Simulation summary

With optB88-vdW, we obtain for neutral Li at an interstitial site (Li_i) in 2H-tungsten(IV) telluride (P63/mmc, #194) (24-atom supercell at -1.5% (0001) epitaxial strain) a calculated largest energy gap near the Fermi level of 0.585 eV and a calculated energy gap between occupied and unoccupied states of 0.000 eV. Experiment gives WTe2 (1T', 6-layer polytype) a band gap of 0.06 eV (quantum spin Hall monolayer on bilayer graphene/6H-SiC, ARPES).
Calculations on a neutral Ga vacancy in zinc-blende GaP (F-43m) (32-atom cell) with DFT (PBEsol) (remark: doubtful: the moment doesn't fit the electron count, so bands are partly filled on this k-mesh) yield a calculated largest energy gap near the Fermi level of 1.194 eV and a calculated energy gap between occupied and unoccupied states of 0.000 eV. Experimentally, undoped GaP (zincblende, F-43m) has a band gap of 2.3 eV (300 K).
With PBE0, we obtain for a vanadium atom occupying a Mo lattice site in K2MoO4 (potassium molybdate(VI)) (Fd-3m, #227) (x_V = 25%) a calculated largest energy gap near the Fermi level of 4.159 eV, a calculated energy gap between occupied and unoccupied states of 1.780 eV, a total magnetization of the cell of 1 μ_B and a maximum site-projected spin moment of 0.269 μ_B.
With hybrid DFT (HSE06), we obtain for La2GaAlO6 (R-3) a calculated largest energy gap near the Fermi level of 6.013 eV and a calculated energy gap between occupied and unoccupied states of 6.013 eV.